{"formula": "4H-ZnS", "sg": "P63mc", "case": "Ge substituting for Zn (site 2 of 2), 1 in 16", "xc": "PBEsol", "theoretical widest DOS gap near the Fermi level E_F [eV]": 0.835, "theoretical HOMO-LUMO gap [eV]": 0.835, "measured": "undoped ZnS (4H, P63mc): band gap 3.85 eV"}